Simulation summary

When a free-standing 1.05 nm diameter [0001] nanowire of Co in P63/mmc (33 atoms per repeat, 300 K, current along the wire, by projection on atomic spheres) is calculated with DFT-PBEsol (remark: a lower magnetic state may have been missed; the k-mesh may miscount a channel), the ballistic conductance projected onto the under-coordinated atoms, normalised to the total is 69.0 %.
When a free-standing (100) nanofilm (thickness 1.75 nm) of cubic cobalt monosilicide (CoSi) in P2_13 (32 atomic layers thick, Co/Si termination on both sides, each cut 1.32 Å above the adjacent Co/Si layer, at 300 K, current ∥ the less conductive in-plane <100> axis, atomic-sphere projection) is calculated with DFT (r2SCAN) (remark: magnetic here, unlike the bulk, perhaps spuriously; functionals differ widely on its moments), the proportion of the total ballistic conductance G_bal in atomic plane 13 from the top (a plane of silicon) is 0.2 %, the proportion of the total ballistic conductance G_bal in atomic plane 14 from the top (a plane of cobalt) is 2.6 %, the proportion of the total ballistic conductance G_bal in atomic plane 15 from the top (a plane of cobalt) is 3.4 %, the proportion of the total ballistic conductance G_bal in atomic plane 16 from the top (a plane of silicon) is 0.2 %, the proportion of the total ballistic conductance G_bal in atomic plane 17 from the top (a plane of silicon) is 0.3 % and the proportion of the total ballistic conductance G_bal in atomic plane 18 from the top (a plane of cobalt) is 4.2 %.
We ran DFT (r2SCAN) on a free-standing [100] NW (diameter 1.68 nm) of cubic copper (Cu) in Fm-3m (longitudinal transport at 300 K, 69 atoms per period, from projections onto atom-centered spheres) (remark: the k-mesh may miscount a channel) and found that its ballistic conductance projected onto the under-coordinated atoms, normalised to the total is 44.0 %.
When a free-standing (111) nanofilm (thickness 3.07 nm) of cubic cobalt disilicide (CoSi2) in Fm-3m (atomic layers: 30, termination: Si on Co (both surfaces), as-cut outer layer spacing: 0.77 Å, adsorbate: H (ordered, top surface, 8.2 atoms/nm²), temperature: 300 K, current direction: [10-1], projection: atomic spheres) is calculated with DFT (r2SCAN), the proportion of the total ballistic conductance G_bal in atomic plane 18 from the top (a plane of silicon) is 1.0 %, the proportion of the total ballistic conductance G_bal in atomic plane 19 from the top (a plane of silicon) is 1.1 %, the proportion of the total ballistic conductance G_bal in atomic plane 20 from the top (a plane of cobalt) is 8.2 %, the proportion of the total ballistic conductance G_bal in atomic plane 21 from the top (a plane of silicon) is 1.1 %, the proportion of the total ballistic conductance G_bal in atomic plane 22 from the top (a plane of silicon) is 1.0 % and the proportion of the total ballistic conductance G_bal in atomic plane 23 from the top (a plane of cobalt) is 8.5 %.
When a free-standing (100) nanofilm (thickness 0.71 nm) of cubic cobalt aluminide (CoAl) in Pm-3m (5 atomic planes, both outermost planes Al, [010] transport at 300 K, from projections onto atom-centered spheres) is calculated with DFT-PBEsol, the proportion of the total ballistic conductance G_bal in atomic plane 1 from the top (a plane of aluminum) is 4.7 %, the proportion of the total ballistic conductance G_bal in atomic plane 2 from the top (a plane of cobalt) is 44.4 % and the proportion of the total ballistic conductance G_bal in atomic plane 3 from the top (a plane of aluminum) is 1.9 %.
We ran DFT (r2SCAN) on a free-standing (001) nanofilm (thickness 1.7 nm) of orthorhombic titanium disilicide (TiSi2) in Fddd (cell with a < b < c, thickness: 8 atomic layers, top-face O coverage: 5.1 at./nm² (ordered adlayer), 300 K, transport direction: [1-10], site-projected in atomic spheres) and found that its G_ads/G_total (ballistic, adsorbed O) is 0.8 %, its ballistic conductance projected onto layer 1 from the top (Ti + Si), normalized to the total is 17.5 %, its ballistic conductance projected onto layer 2 from the top (Ti + Si), normalized to the total is 11.7 %, its ballistic conductance projected onto layer 3 from the top (Ti + Si), normalized to the total is 11.3 %, its ballistic conductance projected onto layer 4 from the top (Ti + Si), normalized to the total is 10.2 % and its ballistic conductance projected onto layer 5 from the top (Ti + Si), normalized to the total is 10.3 %.
When a free-standing (001) nanofilm (thickness 0.6 nm) of orthorhombic platinum silicide (PtSi) in Pnma (atomic layers: 8, termination: Si on Pt (both surfaces), as-cut outer layer spacing: 0.66 Å, temperature: 300 K, current direction: [010], projection: atomic spheres) is calculated with DFT (r2SCAN), the proportion of the total ballistic conductance G_bal in atomic plane 1 from the top (a plane of silicon) is 11.1 %, the proportion of the total ballistic conductance G_bal in atomic plane 2 from the top (a plane of platinum) is 17.4 %, the proportion of the total ballistic conductance G_bal in atomic plane 3 from the top (a plane of platinum) is 16.7 % and the proportion of the total ballistic conductance G_bal in atomic plane 4 from the top (a plane of silicon) is 4.8 %.
When a free-standing 0.47 nm thick (10-10) film of Ru in P63/mmc (4 atomic layers, both faces Ru-terminated and cut 0.78 Å above the next layer, 300 K, current along [1-210], by projection on atomic spheres) is calculated with DFT (r2SCAN), the fraction of the ballistic conductance carried by layer 1 from the top is 24.5 % and the fraction of the ballistic conductance carried by layer 2 from the top is 25.5 %.
When a free-standing (111) nanofilm (thickness 1.76 nm) of cubic rhodium (Rh) in Fm-3m (8 atomic layers thick, top surface covered by an ordered hydrogen overlayer at 8 atoms nm⁻², T = 300 K, current ∥ [10-1], from atomic-sphere projections) is calculated with DFT (r2SCAN) (remark: magnetic here, unlike the bulk, perhaps spuriously; functionals differ widely on its moments), the G_ads/G_total (ballistic, adsorbed H) is 0.1 %, the fraction of the ballistic conductance carried by layer 1 from the top is 13.1 %, the fraction of the ballistic conductance carried by layer 2 from the top is 13.6 %, the fraction of the ballistic conductance carried by layer 3 from the top is 11.5 %, the fraction of the ballistic conductance carried by layer 4 from the top is 11.9 % and the fraction of the ballistic conductance carried by layer 5 from the top is 12.1 %.
When a free-standing (101) nanofilm (thickness 0.59 nm) of tetragonal tungsten disilicide (WSi2) in I4/mmm (atomic layers: 6, termination: Si on W (both surfaces), as-cut outer layer spacing: 0.99 Å, temperature: 300 K, current direction: [010], projection: atomic spheres) is calculated with DFT (r2SCAN), the proportion of the total ballistic conductance G_bal in atomic plane 1 from the top (a plane of silicon) is 8.6 %, the proportion of the total ballistic conductance G_bal in atomic plane 2 from the top (a plane of tungsten) is 37.7 % and the proportion of the total ballistic conductance G_bal in atomic plane 3 from the top (a plane of silicon) is 3.7 %.
We ran DFT (r2SCAN) on a free-standing (10-10) nanofilm (thickness 1.12 nm) of hexagonal molybdenum phosphide (MoP) in P-6m2 (asymmetric slab of 8 atomic layers, P-terminated top surface, T = 300 K, transport along [0001], projected onto atomic spheres) and found that its proportion of the total ballistic conductance G_bal in atomic plane 7 from the top (a plane of phosphorus) is 1.6 % and its proportion of the total ballistic conductance G_bal in atomic plane 8 from the top (a plane of molybdenum) is 26.6 %.
We ran DFT (r2SCAN) on a free-standing (001) nanofilm (thickness 1.95 nm) of tetragonal molybdenum disilicide (MoSi2) in I4/mmm (atomic layers: 15, termination: Si on Mo (both surfaces), as-cut outer layer spacing: 1.29 Å, temperature: 300 K, current direction: [010], projection: atomic spheres) and found that its proportion of the total ballistic conductance G_bal in atomic plane 1 from the top (a plane of silicon) is 8.6 %, its proportion of the total ballistic conductance G_bal in atomic plane 2 from the top (a plane of molybdenum) is 24.1 %, its proportion of the total ballistic conductance G_bal in atomic plane 3 from the top (a plane of silicon) is 0.5 %, its proportion of the total ballistic conductance G_bal in atomic plane 4 from the top (a plane of silicon) is 0.9 %, its proportion of the total ballistic conductance G_bal in atomic plane 5 from the top (a plane of molybdenum) is 10.4 % and its proportion of the total ballistic conductance G_bal in atomic plane 6 from the top (a plane of silicon) is 0.5 %.
We ran DFT (r2SCAN) on a free-standing (100) nanofilm (thickness 1.29 nm) of cubic nickel monoaluminide (NiAl) in Pm-3m (conduction along [010] at 300 K, decomposed by atomic-sphere projection, ordered array of 6.1 oxygen adatoms per nm² on the upper face of 9 atomic layers ending in aluminum on both sides) and found that its G_ads/G_total (ballistic, adsorbed O) is 2.5 %, its proportion of the total ballistic conductance G_bal in atomic plane 1 from the top (a plane of aluminum) is 2.4 %, its proportion of the total ballistic conductance G_bal in atomic plane 2 from the top (a plane of nickel) is 22.6 %, its proportion of the total ballistic conductance G_bal in atomic plane 3 from the top (a plane of aluminum) is 2.1 %, its proportion of the total ballistic conductance G_bal in atomic plane 4 from the top (a plane of nickel) is 23.9 % and its proportion of the total ballistic conductance G_bal in atomic plane 5 from the top (a plane of aluminum) is 2.1 %.
We ran DFT (r2SCAN) on a free-standing 3.06 nm thick (110) film of Au in Fm-3m (21 atomic layers, 300 K, current along [1-10], by projection on atomic spheres) and found that its fraction of the ballistic conductance carried by layer 1 from the top is 4.6 %, its fraction of the ballistic conductance carried by layer 2 from the top is 4.9 %, its fraction of the ballistic conductance carried by layer 3 from the top is 4.7 %, its fraction of the ballistic conductance carried by layer 4 from the top is 4.7 %, its fraction of the ballistic conductance carried by layer 5 from the top is 4.8 % and its fraction of the ballistic conductance carried by layer 6 from the top is 4.7 %.
We ran DFT (r2SCAN) on a free-standing [111] NW (diameter 1.31 nm) of cubic scandium trialuminide (Al3Sc) in Pm-3m (wire stoichiometry Al42Sc14, 56-atom 1D unit cell, axial current, 300 K, resolved by projection on spheres around the atoms) and found that its ballistic conductance projected onto the under-coordinated atoms, normalised to the total is 76.0 %.
We ran DFT (r2SCAN) on a free-standing (101) nanofilm (thickness 0.37 nm) of tetragonal dimolybdenum nitride (Mo2N) in I4_1/amd (6-atomic-layer slab, both surfaces Mo-terminated and cut 0.94 Å above the next Mo/N layer, T = 300 K, transport along [010], projected onto atomic spheres) (remark: magnetic here, unlike the bulk, perhaps spuriously) and found that its proportion of the total ballistic conductance G_bal in atomic plane 1 from the top (a plane of molybdenum) is 23.9 %, its proportion of the total ballistic conductance G_bal in atomic plane 2 from the top (a plane of molybdenum) is 22.8 % and its proportion of the total ballistic conductance G_bal in atomic plane 3 from the top (a plane of nitrogen) is 3.3 %.
We ran DFT (r2SCAN) on a free-standing 0.8 nm diameter [100] nanowire of TaAs in I41md (10 atoms per repeat, as Ta5As5, 300 K, current along the wire, by projection on atomic spheres) and found that its ballistic conductance projected onto the under-coordinated atoms, normalised to the total is 83.0 %.
We ran DFT (r2SCAN) on a free-standing (111) nanofilm (thickness 0.78 nm) of cubic ruthenium aluminide (RuAl) in Pm-3m (conduction along [10-1] at 300 K, decomposed by atomic-sphere projection, ordered array of 6.5 nitrogen adatoms per nm² on the upper face of 9 atomic layers ending in aluminum on both sides) (remark: the adsorbed layer is unstable against desorbing as molecules) and found that its G_ads/G_total (ballistic, adsorbed N) is 3.9 %, its proportion of the total ballistic conductance G_bal in atomic plane 1 from the top (a plane of aluminum) is 0.8 %, its proportion of the total ballistic conductance G_bal in atomic plane 2 from the top (a plane of ruthenium) is 20.8 %, its proportion of the total ballistic conductance G_bal in atomic plane 3 from the top (a plane of aluminum) is 0.4 %, its proportion of the total ballistic conductance G_bal in atomic plane 4 from the top (a plane of ruthenium) is 15.8 % and its proportion of the total ballistic conductance G_bal in atomic plane 5 from the top (a plane of aluminum) is 0.6 %.
When a free-standing (110) nanofilm (thickness 2.96 nm) of cubic IrAl in Pm-3m (thickness 14 ML, temperature 300 K, current direction [001], resolved by atomic-sphere weights) is calculated with DFT (r2SCAN), the ballistic conductance projected onto layer 7 from the top (Al + Ir), normalized to the total is 5.4 %.
We ran DFT (r2SCAN) on a free-standing [111] NW (diameter 0.48 nm) of cubic titanium nitride (TiN) in Fm-3m (wire stoichiometry Ti7N7, 14-atom 1D unit cell, axial current, 300 K, resolved by projection on spheres around the atoms) (remark: magnetic here, unlike the bulk, perhaps spuriously; another spin state competes; very sensitive to the Fermi level) and found that its ballistic conductance projected onto the under-coordinated atoms, normalised to the total is 90.0 %.
We ran DFT (r2SCAN) on a free-standing (111) nanofilm (thickness 0.67 nm) of cubic iridium (Ir) in Fm-3m (thickness 3 ML, temperature 300 K, current direction [10-1], resolved by atomic-sphere weights) and found that its fraction of the ballistic conductance carried by layer 1 from the top is 33.7 % and its fraction of the ballistic conductance carried by layer 2 from the top is 32.6 %.